DFT results

crystal, space group, case, method, remark, result
ordered Sn₀.₅Ge₀.₁₂₅Si₀.₃₇₅, Cm, +1.6% biaxial strain parallel to (001), SevenNet-0 (machine-learned potential), -, ΔE vs. the undeformed cell 2.499 meV/atom; average in-plane stress (tensile positive) 0.915 GPa
SnPtNi₆, P4/mmm, -, DFT (r2SCAN), doubtful: two programs disagree under PBEsol, index of refraction n for 589 nm light 2.253
Sn₃SiC, Ima2, -, DFT-PBEsol, -, volume per atom 20.2 Å^3/atom
Pd₉HfPb₂, P3̄m1, -, DFT-PBEsol, -, electronic DOS in a window of about ±0.4 eV centered on the Fermi energy 0.257 states/eV per atom